crystal & space group & system & theory & remark & result & expt. \\
\hline
Hf2RuRh & P4/mmm & - & PBEsol & - & softest optical mode frequency at q = 0 (negative if unstable) 87.92 cm⁻¹; ab-plane electron-phonon resistivity at room temperature 20.87 uOhm cm; c-axis ρ$_{e}$-ph at room temperature 18.94 uOhm cm; electron-phonon coupling constant λ 0.474; conduction-electron mean free path at room temperature 6.030 nm & - \\
NaBiHf2O6 & Imm2 & +2% uniaxial strain along [001], other dimensions held & HSE06 & - & softest optical mode frequency at q = 0 (negative if unstable) 36.34 cm⁻¹ & - \\
Pt5S3Se5Te2 & P3m1 & at 4 GPa & r2SCAN+D3(BJ) & - & softest optical mode frequency at q = 0 (negative if unstable) 27.78 cm⁻¹ & - \\
BaCrF6 & R-3m & at 12 GPa & r²SCAN & doubtful: the run may have ended in a false, metastable or unconverged electronic or spin state & softest optical mode frequency at q = 0 (negative if unstable) -682.1 cm⁻¹ & - \\
BaIn$_{2}$Ga$_{2}$ & #139 & biaxial ε$_{∥}$ = +3.6%, (110) plane & HSE06 & - & softest optical mode frequency at q = 0 (negative if unstable) 38.47 cm⁻¹ & - \\
HfInTe$_{2}$ & #166 & - & SevenNet-l3i5 (machine-learned potential) & - & softest optical mode frequency at q = 0 (negative if unstable) 15.41 cm⁻¹ & - \\
CuMg$_{3}$Zn$_{2}$ & #38 & - & r²SCAN & - & softest optical mode frequency at q = 0 (negative if unstable) 69.22 cm⁻¹ & - \\
zincite (ZnO) & - & +0.5% uniaxial strain parallel to [1$\bar{1}$00] & PBEsol & - & softest optical mode frequency at q = 0 (negative if unstable) 88.45 cm⁻¹; mean phonon thermal conductivity κ$_{ph}$ at a temperature of 300 K 46.19 W m⁻¹ K⁻¹; lattice thermal conductivity κ$_{⊥}$ (normal to c) at room temperature 44.78 W m⁻¹ K⁻¹; lattice thermal conductivity parallel to c (300 K) 49.00 W m⁻¹ K⁻¹; isotopically pure lattice thermal conductivity κ$_{pure}$ at room temperature, averaged over x, y and z 51.15 W m⁻¹ K⁻¹ & unstrained ZnO (P63mc): thermal conductivity 60 W/(m K) (ceramic, 298 K, 0.5% porosity), thermal conductivity 54 W/(m K) (single crystal, along c, 300 K); unstrained ZnO (wurtzite, P63mc): thermal conductivity 60 W/(m K) (in the basal plane) \\
ordered Sr$_{0.5}$Ca$_{0.5}$O$_{2}$ & #5 & biaxial ε$_{∥}$ = +3%, (001) plane & PET-OMat-S (machine-learned potential) & - & softest optical mode frequency at q = 0 (negative if unstable) 123.3 cm⁻¹; mean phonon thermal conductivity κ$_{ph}$ at a temperature of 300 K 3.447 W m⁻¹ K⁻¹; isotopically pure lattice thermal conductivity κ$_{pure}$ at room temperature, averaged over x, y and z 3.455 W m⁻¹ K⁻¹ & - \\
hexagonal ZrO & P-62m & +1.6% uniaxial strain along [1-100], other dimensions held & HSE06 & - & softest optical mode frequency at q = 0 (negative if unstable) 192.8 cm⁻¹ & - \\
TiRh$_{5}$ & #65 & - & MACE-MPA-0 (machine-learned potential) & - & softest optical mode frequency at q = 0 (negative if unstable) 128.8 cm⁻¹ & - \\
Bi$_{2}$Sb$_{2}$S$_{3}$ & #166 & - & HSE06+D3(BJ) & - & softest optical mode frequency at q = 0 (negative if unstable) 35.10 cm⁻¹ & - \\
YNaSTe & #160 & cell parameters taken from YInSTe & r²SCAN & - & softest optical mode frequency at q = 0 (negative if unstable) 62.38 cm⁻¹ & - \\
IrTiCu6 & P4/mmm & - & PBEsol & - & softest optical mode frequency at q = 0 (negative if unstable) 115.4 cm⁻¹ & - \\
Li$_{2}$GaRhO$_{4}$ & #10 & - & r²SCAN & - & softest optical mode frequency at q = 0 (negative if unstable) 167.3 cm⁻¹; average ε$_{∞}$ 4.642; polarization-averaged long-wavelength refractive index 2.155 & - \\
VAu$_{7}$ & #225 & cell parameters taken from VRh$_{7}$ & HSE06 & - & softest optical mode frequency at q = 0 (negative if unstable) 88.83 cm⁻¹ & - \\